Calculated properties

1. CrH3 (R-3c): r²SCAN magnetization M 0.00 μ_B/atom
2. HfNbWO6(AsO4) (No. 3): r2SCAN+rVV10 magnetization M 0.00 μ_B/atom